VW4CrN6 in P3m1 by r2SCAN meta-GGA => average DOS within approximately ±0.4 eV of the Fermi level 0.566 states/eV per atom
CoNiSi2 in P21, (001) surface, 4.4 Å film by vdW-DF2 (remark: doubtful: it includes the strain energy of another functional's geometry) => surface energy σ 0.79 J/m²
CrLaOSe₂ in C2/m by PBEsol+DMFT => largest long-lived d-shell local moment in the paramagnetic state 3.343 Bohr magnetons, largest instantaneous d-shell magnetic moment 3.549 Bohr magnetons
Al₂In₂TiHf₃ in I4mm by DFT (PBEsol) => volume per atom 18.9 Å3/atom
Sn₂Zn₃Pt₂ in P6₃/mmc by HSE06 hybrid DFT => average DOS within approximately ±0.4 eV of the Fermi level 0.231 states/eV per atom
In₃ScS₆ in P2₁/m by HISS => calculated largest spacing between adjacent energy levels near the Fermi level 2.533 eV, calculated HOMO-LUMO energy gap ΔEHL 2.533 eV
Ba5S4Te in I4/m by PBE0 => calculated bandgap energy 3.44 eV
Fr₂N₂Br (010) in C2/m, 9.9 Å film by DFT (PBEsol) => surface energy σ 0.16 J/m²
PtMg₂SrSi (100) in I4mm, 6.6 Å film by DFT (PBEsol) => average DOS within approximately ±0.2 eV of the Fermi level 0.601 states/eV per atom
CuMgP2O7 in C2/c by BEEF-vdW (remark: doubtful: it includes the strain energy of another functional's geometry) => heat of formation -2.09 eV per atom
AuBa₂Se (001) in Pmmn, 9.4 Å film by HSEsol => WF 2.28 eV
Ca8PN4 in F-43m, (001) surface, 5.2 Å film by optPBE-vdW (remark: doubtful) => WF 2.58 eV
Cu2ZnSiS4 in Pmn21, Zr substituting for Zn, 1 in 4 by GW (G₀W₀@r2SCAN) => calculated largest spacing between adjacent energy levels near the Fermi level 1.503 eV [experiment: undoped Cu2ZnSiS4 (orthorhombic, wurtzite-derived, Pmn21): band gap 3.25 eV]
Na3Sr3P2Sb in P-62m by PBEsol+D3 => calculated bandgap energy 0.86 eV
CrNaCs₂F₆ in Fm3̄m, neutral V_Cs, 40-atom cell, from the pure elements by r2SCAN meta-GGA (remark: doubtful) => E_form 4.97 eV
Pb2Sn2SeTe3 in C2/m, (010) surface, 4.4 Å film by r2SCAN meta-GGA => calculated Eg^dir 1.229 eV